Simulation summary

Task: estimate the DFT-r2SCAN result for AlB2-type HfB$_2$ in #191 (ε_[0001] = +3%, uniaxial).
Answer: density of states within about 0.2 eV of the Fermi level 0.097 states/eV per atom, energy relative to the unstrained cell 11.32 meV/atom and uniaxial stress, positive in tension 12.25 GPa

Q: What does DFT-r2SCAN give for RuPd2NiSi4 in Pm (+1% uniaxial strain along [010], other dimensions held)?
A: The density of states within about 0.2 eV of the Fermi level is 0.227 states/eV per atom, the energy relative to the unstrained cell is 0.882 meV/atom and the uniaxial stress, positive in tension is 2.029 GPa.

Task: estimate the DFT-PBEsol result for RePd$_6$Au$_2$ in #12 (+0.5% (010) biaxial strain).
Answer: density of states within about 0.2 eV of the Fermi level 1.149 states/eV per atom, energy relative to the unstrained cell 0.508 meV/atom and mean in-plane stress, positive in tension 0.992 GPa

Q: What does DFT-r2SCAN give for SrCaAu$_2$Ga$_2$ in #164 (ε_[0001] = -2%, uniaxial) (remark: doubtful: the k-mesh, or the interpolation on it, may be too coarse)?
A: The density of states within about 0.2 eV of the Fermi level is 0.522 states/eV per atom.

Task: estimate the LDA (VWN) result for CoPt in Pmma (at 20 GPa).
Answer: density of states within about 0.2 eV of the Fermi level 1.019 states/eV per atom, mean Fermi velocity 3.330 10⁵ m/s, spin polarisation near the Fermi level -50.02 % and largest spin moment on one atom 1.752 μB
As measured, CoPt (CuAuI type, P4/mmm) at ambient pressure has an ordered moment of 1.6 μB (for Co, atomically ordered).

Task: estimate the DFT-PBEsol result for Sc$_3$Se$_2$S$_2$ in #12 (ε_[010] = +1%, uniaxial).
Answer: density of states within about 0.2 eV of the Fermi level 0.444 states/eV per atom, energy relative to the unstrained cell 0.609 meV/atom and uniaxial stress, positive in tension 0.982 GPa

Task: estimate the HSE12 result for BaCo$_2$Si in #194 ((0001) biaxial strain, ε$_∥$ = -3.6%, ε$_⊥$ = 0).
Answer: density of states within about 0.2 eV of the Fermi level 0.294 states/eV per atom, spin polarisation near the Fermi level -25.71 % and largest spin moment on one atom 1.911 μB

Task: estimate the DFT-r2SCAN result for Co$_2$TaSi$_2$ in #139 (+2.4% (100) biaxial strain).
Answer: density of states within about 0.2 eV of the Fermi level 0.440 states/eV per atom, energy relative to the unstrained cell 16.93 meV/atom and mean in-plane stress, positive in tension 8.765 GPa

Task: estimate the DFT-PBEsol result for W$_5$Al$_2$C$_3$ in #166 (-4.5% (11$\bar{2}$0) biaxial strain).
Answer: density of states within about 0.2 eV of the Fermi level 0.591 states/eV per atom, energy relative to the unstrained cell 70.43 meV/atom and mean in-plane stress, positive in tension -18.37 GPa

Q: What does SCAN give for NbCo$_2$Al$_3$ in #123?
A: The density of states within about 0.2 eV of the Fermi level is 0.505 states/eV per atom.

Q: What does DFT-r2SCAN give for ThCuPO in #129 (+1% (110) biaxial strain)?
A: The density of states within about 0.2 eV of the Fermi level is 0.035 states/eV per atom, the energy relative to the unstrained cell is 2.206 meV/atom and the mean in-plane stress, positive in tension is 2.382 GPa.

Q: What does DFT-HSE06 give for Ni$_5$Au$_3$ in #65 (remark: doubtful: the cell isn't fully relaxed)?
A: The density of states within about 0.2 eV of the Fermi level is 0.294 states/eV per atom, the spin polarisation near the Fermi level is -23.47 % and the largest spin moment on one atom is 1.014 μB.

Task: estimate the DFT-PBEsol result for WIrNi$_4$ in #216 ((001) biaxial strain, ε$_∥$ = -1.5%, ε$_⊥$ = 0).
Answer: density of states within about 0.2 eV of the Fermi level 1.011 states/eV per atom, energy relative to the unstrained cell 12.05 meV/atom and mean in-plane stress, positive in tension -11.37 GPa

Q: What does LAK give for WGe$_2$ in #139 ((001) biaxial strain, ε$_∥$ = +3.6%, ε$_⊥$ = 0)?
A: The density of states within about 0.2 eV of the Fermi level is 0.157 states/eV per atom, the mean Fermi velocity is 4.200 10⁵ m/s, the energy relative to the unstrained cell is 51.30 meV/atom and the mean in-plane stress, positive in tension is 13.57 GPa.

Q: What does DFT-r2SCAN give for Mn2CuC in R-3m?
A: The density of states within about 0.2 eV of the Fermi level is 0.364 states/eV per atom, the mean Fermi velocity is 3.597 10⁵ m/s, the spin polarisation near the Fermi level is -52.03 % and the largest spin moment on one atom is 2.906 μB.

Q: What does DFT-HSE06 give for Fe3GaCd2 in P4/mmm (on the lattice of Fe3GaAl2) (remark: doubtful)?
A: The density of states within about 0.2 eV of the Fermi level is 0.273 states/eV per atom and the spin polarisation near the Fermi level is -24.64 %.

Q: What does DFT-HSE06 give for TaNb$_3$Pt$_2$Si$_4$ in #8 (same cell size and shape as TaNb$_3$Ni$_2$Si$_4$)?
A: The density of states within about 0.2 eV of the Fermi level is 0.232 states/eV per atom.

Q: What does DFT-r2SCAN give for PtCu3Al in Imm2?
A: The density of states within about 0.2 eV of the Fermi level is 0.296 states/eV per atom, the shear modulus (Hill average) is 62.31 GPa, the Young's modulus (Hill average) is 166.7 GPa, the Poisson's ratio (Hill average) is 0.338, the longitudinal speed of sound in a polycrystal is 4.860 km/s and the transverse speed of sound in a polycrystal is 2.407 km/s.

Task: estimate the r2SCAN-L result for Ni5Sn in Cmmm (+3% biaxial strain in the (001) plane) (remark: doubtful: the average over energy may be far from the value at the Fermi level itself, and can even change the other way).
Answer: density of states within about 0.2 eV of the Fermi level 1.412 states/eV per atom

Task: estimate the TM result for Tl$_2$CuNiCl$_6$ in #164.
Answer: density of states within about 0.2 eV of the Fermi level 0.473 states/eV per atom, spin polarisation near the Fermi level -97.57 % and largest spin moment on one atom 1.523 μB

Task: estimate the DFT-PBEsol result for Al3BiTe2 in I4/mmm (on the lattice of In3BiTe2).
Answer: density of states within about 0.2 eV of the Fermi level 0.408 states/eV per atom

Q: What does DFT-HSE06 give for Hf$_2$Ti$_4$NiSb in #6 (+1.6% (100) biaxial strain)?
A: The density of states within about 0.2 eV of the Fermi level is 0.666 states/eV per atom, the energy relative to the unstrained cell is 6.321 meV/atom and the mean in-plane stress, positive in tension is 3.507 GPa.

Task: estimate the r2SCAN+SOC result for Re$_3$Si in #225 (same cell size and shape as Ti$_3$Si).
Answer: density of states within about 0.2 eV of the Fermi level 0.862 states/eV per atom

Task: estimate the r2SCAN+rVV10 result for IrSn$_8$ in #189.
Answer: density of states within about 0.2 eV of the Fermi level 0.459 states/eV per atom

Task: estimate the DFT-PBEsol result for ScZrBi in I4/mmm.
Answer: density of states within about 0.2 eV of the Fermi level 1.010 states/eV per atom

Q: What does MS1 give for Y3PdNiCuSi3 in P-6 (-2.4% biaxial strain in the (0001) plane)?
A: The density of states within about 0.2 eV of the Fermi level is 0.337 states/eV per atom.

Task: estimate the DFT-HSE06 result for CoPd2Zn in P4mm.
Answer: density of states within about 0.2 eV of the Fermi level 0.394 states/eV per atom, spin polarisation near the Fermi level -41.06 % and largest spin moment on one atom 2.246 μB

Q: What does DFT-HSE06 give for InHfZr$_2$N$_4$ in #10?
A: The density of states within about 0.2 eV of the Fermi level is 0.252 states/eV per atom.

Q: What does PBEsol+SOC give for In3GaO in Pm-3m?
A: The density of states within about 0.2 eV of the Fermi level is 0.573 states/eV per atom.

Q: What does WC give for SrNiPdSi in P63mc?
A: The density of states within about 0.2 eV of the Fermi level is 0.549 states/eV per atom and the energy relative to the R3m structure is -1.82 meV/atom.

Q: What does mBEEF give for Ba2Pd4Zn3Ga in P-4m2?
A: The density of states within about 0.2 eV of the Fermi level is 0.448 states/eV per atom.

Task: estimate the rev-vdW-DF2 result for Ge$_2$Cd$_2$SeTe$_3$ in #156.
Answer: density of states within about 0.2 eV of the Fermi level 0.232 states/eV per atom